Calculated properties

1. CaLaN in F-43m: r2SCAN+rVV10 largest atomic magnetic moment 0.18 μ_B, saturation magnetization 0.21 T, spin polarization ratio at the Fermi energy (absolute value) 19 %